Mn2CoAl (F-43m), -0.5% uniaxial strain along [001]
functional: mBJ
computed band gap: 0.00 eV

Zr5Ta (No. 189)
functional: OFR2
energy of formation: 0.10 eV/atom

RbHSe (No. 11)
functional: DD-RSH-CAM
computed smallest direct gap: 5.070 eV

In5AsSb4 (No. 160)
functional: PET-OMAD-S (machine-learned potential)
shear modulus (Hill average): 20.59 GPa
Young's modulus (Hill average): 53.27 GPa
elastic constant C11: 74.71 GPa
elastic constant C12: 28.01 GPa
elastic constant C13: 25.67 GPa
elastic constant C33: 79.57 GPa